According to r2SCAN+rVV10, tetragonal SnPb3Te4 [P4/mmm] (remark: In frozen waves, with the same functional and other k-points, the mode nearest to the one at 6i cm⁻¹ lies at 13, so that frequency is doubtful) has a K of 45 GPa.

According to r2SCAN, cubic Ga16Ir7Zr6 [Fm-3m] has a K of 167 GPa.

At the r2SCAN level, Mg3Hg [P63/mmc] shows a K of 50 GPa.